{"formula": "KSeCN", "sg": "P2_1/c", "xc": "r²SCAN+rVV10", "magnetic moment per atom [μB per atom]": 0.00}
{"formula": "InSbO4", "sg": "I41md", "xc": "HSE06", "formation enthalpy [eV atom⁻¹]": -1.50}
{"formula": "SmPdP", "sg": "P6_3/mmc", "xc": "PBEsol, at 300 K with vibrations", "atomic volume at 300 K with phonon contributions (PBEsol) [Å³/atom]": 19.21}
{"formula": "Ca2PdH5", "sg": "Immm", "case": "wavelength: 633, thickness: 10", "xc": "r²SCAN+rVV10", "colour coordinate b*": 14, "chroma C*": 15, "solar absorptance of a flat surface [%]": 56, "daylight transmittance at a film thickness of 10 nm [%]": 71, "spectral width of the hyperbolic region [eV]": 2.44, "polarization contrast in reflectance at 633 nm [points]": 57}
{"formula": "Sr2FeH5F", "sg": "I4mm", "xc": "r²SCAN+rVV10", "formation enthalpy [eV atom⁻¹]": -1.06}
{"formula": "ScAu2", "sg": "I4/mmm", "xc": "phonons alone in r²SCAN, at 300 K", "electronic mean free path ℓ at T = 300 K calculated with r²SCAN [nm]": 16.7}
{"formula": "Rb2(NO2)Cl", "sg": "Pmc2_1", "xc": "DD-RSH-CAM with spin-orbit coupling", "theoretical E_g^dir − E_g (DD-RSH-CAM) [eV]": 0.15}
{"formula": "Au3Cd", "sg": "P6_3/mmc", "case": "wavelength: 633, thickness: 10", "xc": "PBEsol", "minimum plasma frequency over polarization directions [eV]": 7.22, "E_p,mid/E_p,max of the three principal plasma energies": 0.83, "reflectance (633 nm) [%]": 84, "−ε_1/ε_2 at 633 nm": 2.64, "CIE L*": 87, "a* (redness/greenness)": 4}
{"formula": "TlAgCdSe2", "sg": "R3m", "xc": "r²SCAN+rVV10", "atomic volume [Å³/atom]": 27.0}
{"formula": "CdS2", "sg": "Pnnm", "case": "temperature: 300, grain: 50", "xc": "Boltzmann equation in PET-MAD, on a structure that the potential relaxed and DFT didn't", "MLIP-BTE fraction of phonon thermal conductivity arising from intermode tunneling at 300 K [%]": 4, "four-phonon scattering fraction for heat-carrying phonons at 300 K (BTE, MLIP) [%]": 11, "phonon mean free path at which the normalized cumulative κ_L reaches 0.5 (BTE with an MLFF, T = 300 K) [nm]": 24.4, "orientationally averaged lattice thermal conductivity κ_lat with grain-boundary scattering (d = 50 nm, T = 300 K, ML potential, BTE) [W m-1 K-1]": 1.82}
{"formula": "Zn2GeSiN4", "sg": "Pc", "xc": "r²SCAN+rVV10", "formation enthalpy [eV atom⁻¹]": -0.71}
{"formula": "LuBiO3", "sg": "R3c", "xc": "HSE06", "theoretical E_g^dir [eV]": 4.42}
{"formula": "Cs2KSc3Hf2S10", "sg": "C2/m", "xc": "r²SCAN+rVV10", "theoretical band-gap energy [eV]": 1.96}
{"formula": "SrOsO3", "sg": "Pnma", "xc": "r2SCAN", "magnetic moment per atom [μB per atom]": 0.40}
{"formula": "SrIn3", "sg": "Pm-3m", "xc": "r2SCAN", "solar absorptance of a flat surface [%]": 17, "−ε_1/ε_2 at 633 nm": 1.79, "reflectance (633 nm) [%]": 83, "daylight transmittance at a film thickness of 10 nm [%]": 26, "polarization contrast in reflectance at 633 nm [points]": 0, "E_p,mid/E_p,max of the three principal plasma energies": 1}
{"formula": "Hg2P3Cl", "sg": "C2/c", "xc": "r²SCAN+rVV10", "Brillouin figure (n⁷p²/ρv)_max [10⁻⁹ m² s/kg]": 788.4, "dn_avg/dP [10⁻³ per GPa]": 11.06, "maximum stress-optic coefficient [per TPa]": 49, "maximum acousto-optical figure of merit n⁶p²/(ρv³) for longitudinal sound waves [10⁻¹⁵ s³/kg]": 116.99}
{"formula": "Na2TiNiH6", "sg": "P4/mmm", "xc": "PBEsol", "remark": "the magnetic order is undecided", "magnetic moment per atom [μB per atom]": 0.03}
{"formula": "Nd2TiO2Se3", "sg": "C2/m", "xc": "r2SCAN", "formation enthalpy [eV atom⁻¹]": -2.60}
{"formula": "HgTi2Si2N5", "sg": "P3m1", "xc": "r²SCAN+rVV10", "magnetic moment per atom [μB per atom]": 0.00}
{"formula": "SrPdSi", "sg": "P213", "xc": "phonons alone in r²SCAN, at 300 K", "electronic mean free path ℓ at T = 300 K calculated with r²SCAN [nm]": 14.6}
{"formula": "InGeSbO6", "sg": "P312", "xc": "r2SCAN", "formation enthalpy [eV atom⁻¹]": -1.74}
{"formula": "NeIn", "sg": "P-3m1", "xc": "r²SCAN+rVV10", "formation enthalpy [eV atom⁻¹]": 0.05}
{"formula": "GaSiP", "sg": "Imm2", "xc": "HSE06", "atomic volume [Å³/atom]": 20.3}
{"formula": "Cs2LaAcO4", "sg": "P-3m1", "xc": "HSE06, of the electrons alone, at long wavelengths", "Δn": 0.069, "refractive index (RI)": 1.893}